Simulation summary

AlRh (No. 221); DFT (PBEsol); cell length a 2.973 Å [expt.: a = 2.99 Å (CsCl type)]
shorted FeCAP made of (001)-oriented Pca21 Hf0.5Zr0.5O2 and Mo(110) electrodes, 8 cation planes thick, ordered alloy, bcc Mo strained to fit the film, abrupt single-domain model, polarization counted from cubic fluorite, polarized from bottom to top, with one O moved from the film's outermost layer into the electrode at the bottom interface, one per 79 Å², neutral cell; r2SCAN+rVV10 (remark: not checked against measurements; the moved atom left the layer that it was put in); number of electrons accepted from the defect by the atoms of the bottom electrode itself, from Bader charge analysis -0.13; defect-to-top-electrode electron transfer (Bader, electrode atoms only) -0.02; Bader charge of the moved O -1.10 e; depth of the moved O past the electrode's first metal plane 0.42 Å
reaction Al(iPr-amd)* → Al* + iPr-amd* on Co(0001), iPr-amd: N,N'-diisopropylacetamidinate; r2SCAN+rVV10//rev-vdW-DF2 (remark: the same calculation in rev-vdW-DF2 missed its lab check; DFT didn't follow the whole path); activation barrier relative to the adsorbed reactant 1.69 eV
antimony-doped SnO2 (P42/mnm) with [Sb_Sn] = 5.7×10²⁰ cm⁻³ (2.08% of that sublattice), non-SOC calculation, ordered array of neutral impurities, host at its undoped r2SCAN lattice constants; TASK on r2SCAN geometries (remark: not checked against measurements); v_doped/v_undoped (band velocity at the Fermi surface, supercell folding corrected) 0.99; unfolded spectral weight at the Fermi wave vector kF 93 %; site-projected band weight on Sb (Fermi surface) 5.8 %; projected weight of the undoped band on the atom to be replaced, at the Fermi surface 1.2 %
amorphous Si42C10O64 cell representing H-free SiOC with 9 at.% C, reaction Si-O + NH3 → Si-NH2 + H-O of one molecule with one Si-O bond, attack on the Si of an SiO4 unit at one 1.67 Å bond chosen for a low saddle point, leaving O shared by 2 Si with a bridging angle of 158°; r2SCAN+rVV10 (remark: the glass is a bond-switching model; other bonds change too); ZPE correction to the energy of the unreacted molecule next to the bond (relative to the free gas and bare glass) 0.15 eV
gas-phase negative ion formation via e⁻ + CF3CH2CHF2 → CF3CH2CHF + F⁻, parent molecule: 1,1,1,3,3-pentafluoropropane; CCSD(T)//ωB97X-D3(BJ) (remark: not checked against measurements); 0 K thermochemical limit for the reaction 1.75 eV
gaseous MoCp2Cl, name: chlorobis(cyclopentadienyl)molybdenum; binary-encounter-Bethe (BEB) theory on Hartree-Fock orbitals with an ωB97M-V threshold (remark: not checked against measurements; its ionization threshold is unsure; Hartree-Fock's electronic state may differ from DFT's); peak electron-impact TICS 29.8 Å²; electron ionization (EI) cross-section peak energy 72 eV
β-Si3N4(0001) with NH2 and NH coverages of 6.0 and 6.0 nm⁻², loss peak (mostly the scissor of NH2 bonded to two Si) in the infrared difference spectrum (after less before, reacting groups only, field normal to the surface, 20 cm-1 line width) of the step N-MoCl4* + NH3 → N-MoCl3(NH2)* + HCl (earlier: MoCl5 binds at N-H and loses Cl as HCl; one surface proton had also moved), 1.5 nm² surface cell; r2SCAN+rVV10 (remark: not checked against measurements; the product may have lower forms); IIR lost per cell (one line of equal height) 7.1 km/mol
bare (100)-oriented silicon surface with asymmetric dimers in a primitive (2×2) pattern, Zr atom (bonded to 3 N and 5 C, and to Si of the surface) of intact adsorbed ZrCp(NMe2)3, adsorption density 0.85 nm⁻²; PBEsol ΔSCF on r2SCAN+rVV10 geometries (remark: not checked against measurements; partly dissociated, with a bond stretched by over 18%; less sure, as electrons probably drifted into a level that the hole pulls down; less sure for a transition metal in a compound); core-level Zr 3d5/2 binding-energy shift (relative to Zr bonded to 3 N and 5 C in gaseous ZrCp(NMe2)3) 0.76 eV
initially clean amorphous InGaZnO4 with 3.4 O atoms per nm² each replaced by 2 F, reaction O(surface) + 2 HF(g) → 2 F(surface) + H2O(g), 1.16 nm² supercell; HSE06//r2SCAN+rVV10 (remark: not checked against measurements; a rebuilt layer, which a real surface needn't reach; one patch of a glass that a learned potential made); mean reaction energy between zero coverage and this coverage -1.75 eV; average ΔE of reaction over the coverage range from 1.7 per nm² to the present coverage -1.67 eV
Mo(110), with half a layer of O in threefold hollows (2×1), O atom (bonded to C, and to 2 Mo of the surface) of intact adsorbed tBuCOOH, coverage 0.89 per nm²; r2SCAN ΔSCF on r2SCAN+rVV10 geometries (remark: not checked against measurements); core-level O 1s binding-energy shift (relative to O bonded to C in gaseous tBuCOOH, after adding the adsorbate-free surface's work function) -0.06 eV; initial-state part of the O 1s shift (relative to O bonded to C in gaseous tBuCOOH, after adding the adsorbate-free surface's work function) 2.81 eV; final-state (screening) part of the O 1s shift (relative to O bonded to C in gaseous tBuCOOH, after adding the adsorbate-free surface's work function) -2.87 eV
SrTiO3 (perovskite, 8 f.u. cell, 4 Ba in place of Sr), one quasi-random cell, (001) film at -2% biaxial strain, space group P42mc, pseudocubic axes a ≤ b, single domain at 0 K and fixed strain; r2SCAN+rVV10 with PBEsol's Born charges and ε∞ (remark: this method missed its lab check; for one orientation of the dopants; the cell is polar, so this may be a frozen ferroelectric's response; r2SCAN+rVV10 missed a lab check of how strain shifts anatase's soft mode; omits the quantum motion that keeps real SrTiO3 non-polar); out-of-plane polarization change ΔP⊥ under a field of 1 MV/cm applied in the softer sense 2.53 μC cm⁻²; dielectric energy storage density under 1 MV/cm perpendicular to the film for the softer field sign 1.30 J/cm³